Simulation summary

molybdenum phosphide (space group P-6m2), freestanding (11-20) thin film (t = 1.13 nm), 7 layers of atoms, upper face decorated with ordered nitrogen adatoms at an areal density of 5.6 nm⁻²; PBEsol on rescaled r²SCAN geometries (remark: functionals differ widely on its moments); highest atom-resolved magnetic moment 0.00 Bohr magnetons